Crystal, Space group, Method, Elastic constant C33 [GPa], Elastic constant C44 [GPa], Poisson's ratio (Hill average), Longitudinal speed of sound in a polycrystal [km/s], Transverse speed of sound in a polycrystal [km/s], Elastic Debye temperature [K]
tetragonal intermetallic CaCo2Sn2, I4/mmm, PBEsol, 139.8, 33.50, 0.324, 4.438, 2.265, 281.5
rhombohedral Ti2In2N (titanium indium nitride), R-3m, PBEsol, 231.6, 49.72, 0.286, 5.196, 2.846, 373.9
CdZnSi2As4, I-4, PBEsol, 99.56, 50.15, 0.274, 4.954, 2.765, 324.8
tetragonal TiSiSb, P4/nmm, PBEsol, 230.4, 109.9, 0.178, 6.365, 3.983, 503.1